Simulation summary

W(110) surface carrying 10.6 adsorbed oxygen atoms per nm², with no termination before adsorption, surface area of 0.85 nm² per cell; r²SCAN+rVV10 (remark: from a provisional projection); average O–W ICOHP of added O bonded to 3 W -4.13 eV; mean ICOBI per O–W bond, added O with 3 W neighbours 0.51